Calculated properties

When LiPdBi [I4mm] is calculated with r2SCAN, the formation energy is -0.41 eV per atom.
We ran r2SCAN+rVV10 on RbNaTe5 [#8] and found that its formation energy is -0.53 eV per atom.
We ran r2SCAN on Sc2Ni2Si [Immm] and found that its formation energy is -0.72 eV per atom.
We ran r2SCAN on La2N2S [#15] and found that its formation energy is -1.79 eV per atom.
We ran r2SCAN on In5As3Se3 [#8] and found that its formation energy is -0.51 eV per atom.
When NdCoGaH [#129] is calculated with r2SCAN, the formation energy is -0.49 eV per atom.
We ran r2SCAN+rVV10 on GaSn2As [#122] and found that its formation energy is -0.07 eV per atom.
We ran r2SCAN on LaFeGe [#2] and found that its formation energy is -0.42 eV per atom.
We ran r2SCAN on Y6Se3S2 [#166] and found that its formation energy is -1.92 eV per atom.
We ran r2SCAN on ZrMoN2 [#194] and found that its formation energy is -1.02 eV per atom.
When sodium triniobate [#59] is calculated with HSE06, the formation energy is -2.69 eV per atom.
When SnMo2O8 [#13] is calculated with HSE06, the formation energy is -1.76 eV per atom.
We ran r2SCAN on Fe15GaGe4 [P4/mmm] and found that its formation energy is -0.09 eV per atom.
When AgTe2 [#12] is calculated with r2SCAN+rVV10, the formation energy is 0.01 eV per atom.
When Sc3AsS [Pnma] is calculated with r2SCAN, the formation energy is -1.50 eV per atom.
When Tl2PbZrSe4 [C2/c] is calculated with r2SCAN, the formation energy is -0.98 eV per atom.
When Dy4SeS3 [#194] is calculated with r2SCAN, the formation energy is -2.21 eV per atom.
We ran r2SCAN on Ag4TeSe [#4] and found that its formation energy is -0.10 eV per atom.
When DyCu4Al [P3m1] is calculated with r2SCAN, the formation energy is -0.27 eV per atom.
We ran HSE06 on Ca3BN3 [P4/mmm] and found that its formation energy is -1.08 eV per atom.
When Bi24PtSb7S48 [P1] is calculated with r2SCAN+rVV10, the formation energy is -0.37 eV per atom.
When zinc-blende beryllium sulfide [#216] is calculated with r2SCAN, the formation energy is -1.23 eV per atom. In experiments on it, the formation enthalpy is -56 kcal/mol (zincblende, 298.15 K, solution calorimetry).
We ran r2SCAN+rVV10 on Al4Sb3As [#215] and found that its formation energy is -0.30 eV per atom.
We ran r2SCAN on K2AgP [#63] and found that its formation energy is -0.45 eV per atom.
When Ti4Ga2AlGe5 [I-4m2] is calculated with PBEsol, the formation energy is -0.51 eV per atom.
We ran r2SCAN on Bi12Ta3MoO28 [#1] and found that its formation energy is -1.82 eV per atom.
We ran r2SCAN+U on Fe10O11 [#2] and found that its formation energy is -1.47 eV per atom.
When SrAl2Ge2 [#164] is calculated with r2SCAN+rVV10, the formation energy is -0.49 eV per atom.
We ran r2SCAN on Chevrel-phase NaMo6Se8 and found that its formation energy is -0.71 eV per atom.
We ran HSE06 on Ca23CuF48 [#65] and found that its formation energy is -3.97 eV per atom.
We ran r2SCAN on Zr3Pb [#82] and found that its formation energy is -0.21 eV per atom.
We ran r2SCAN+rVV10 on Cs8Cu16PtV7Se32 [#1] and found that its formation energy is -0.78 eV per atom.